Computed values

According to derived from the RPA on the spins' coupling (on r2SCAN+U's orbitals), NiFe2O4 [P4122] has an absolute total-energy difference between ferromagnetic order and the most favorable alternative spin ordering in the random-phase approximation of 205 meV per magnetic atom. At the derived from the RPA on the spins' coupling (on r2SCAN+U's orbitals) level, Rb2Mn3O4 [C2/c] shows an absolute total-energy difference between ferromagnetic order and the most favorable alternative spin ordering in the random-phase approximation of 132 meV per magnetic atom. At the derived from the RPA on the spins' coupling (on r2SCAN+U's orbitals) level, CaFe3Si4O12 [C2] (remark: too small to rank the orders) shows an absolute total-energy difference between ferromagnetic order and the most favorable alternative spin ordering in the random-phase approximation of 0.9 meV per magnetic atom. At the derived from the RPA on the spins' coupling (on r2SCAN+U's orbitals) level, BiMn₂O₂(AsO₄) [Pnma] shows an absolute total-energy difference between ferromagnetic order and the most favorable alternative spin ordering in the random-phase approximation of 11 meV per magnetic atom. At the derived from the RPA on the spins' coupling (on r2SCAN+U's orbitals) level, MnO₂ [I4/m] shows an absolute total-energy difference between ferromagnetic order and the most favorable alternative spin ordering in the random-phase approximation of 46 meV per magnetic atom. At the derived from the RPA on the spins' coupling (on r2SCAN+U's orbitals) level, Tl₂NiMn₂O₆ [R3̄] shows an absolute total-energy difference between ferromagnetic order and the most favorable alternative spin ordering in the random-phase approximation of 27 meV per magnetic atom. According to derived from the RPA on the spins' coupling (on r2SCAN+U's orbitals), mullite-type Bi₂Fe₄O₉ has an absolute total-energy difference between ferromagnetic order and the most favorable alternative spin ordering in the random-phase approximation of 191 meV per magnetic atom.